crystal  system  theory  remark  back-bond scission count per cell
initially unpassivated, dimerized silicon (100) in the buckled p(2×2) structure, after adsorbing 5.1 iodine atoms per nm²  1.18 nm² cell  r2SCAN+rVV10  -  0
reconstructed α-cristobalite SiO2(101) bearing NH2, after adsorption of 2.5 HCl/nm²  1.63 nm² cell  r2SCAN+rVV10  the surface is metastable, as it has a lower form  0
4H-SiC(000-1) with each top C singly capped by H, 12.2 H per nm² of which are replaced by I  0.98 nm² cell  r2SCAN+rVV10  a rebuilt layer, which a real surface needn't reach; on the hexagonally stacked one of this polytype's two terraces  24